First-principles data

At the r2SCAN on HSE06 geometries level, tantalum on the hafnium site complexed with yttrium on the hafnium site (Ta_Hf–Y_Hf) in o-hafnium dioxide (Pca2₁) (charge +1, spin 1/2, about C1 symmetry, nucleus: Ta with 7 O at 1.92 to 2.25 Å, part of the defect, 4.84 Å from the atom with the most spin) (remark: transition-metal guests' couplings missed their lab check; the electron may be partly the host's own; the isotropic part lacks core polarization; in a test radical the isotropic part was over 25% off the all-electron value) shows a dipolar hyperfine coupling constant of ¹⁸¹Ta (T in A∥ = a_iso + 2T) of 0.21 MHz.